Calculated properties

Hf2Si on β-Ga2O3(-201)
functional: r2SCAN
interface energy: -3.46 J/m²

PtSn4 on 4H-SiC(0001)
functional: r2SCAN
interface energy: 1.73 J/m²

RhGa on α-Ga2O3(11-20)
functional: r2SCAN
interface energy: 1.86 J/m²

BaSi6 on 6H-SiC(000-1)
functional: r2SCAN
interface energy: 1.26 J/m²